{"compound": "Hg4MnGa2Te8", "space_group": "I-4m2", "method": "HSE06", "calculated bandgap energy [eV]": 1.14}
{"compound": "cubic double perovskite Sr2AlSbO6", "method": "r²SCAN+rVV10", "calculated bandgap energy [eV]": 3.16}
{"compound": "Ba3Co10O17", "space_group": "R-3m", "method": "r2SCAN", "calculated bandgap energy [eV]": 0.00}
{"compound": "Au4ZnIn2Sn3", "space_group": "P3m1", "method": "r2SCAN", "calculated bandgap energy [eV]": 0.00}